Calculated properties

Crystal  Space group  Method  Lowest zone-center optical phonon frequency (negative if imaginary) [1/cm]
rutile-type zirconium(IV) oxide  P42/mnm  PBEsol  112.2